r2SCAN gives Ti$_3$NbGe$_5$Si$_3$ in #3 a unit cell dimension a of 4.940 Å, a lattice parameter b of 8.502 Å and a lattice constant c of 5.002 Å.

r2SCAN predicts that ruthenium-site palladium in YRuIrSi$_2$ in #119 (Pd doping level: 11.1%) has a unit cell dimension a of 4.105 Å, a lattice constant c of 9.771 Å, an avg. dopant–NN distance (4 neighbors) of 2.458 Å and a per-atom volume change ΔV/V$_0$ of 0.095 %.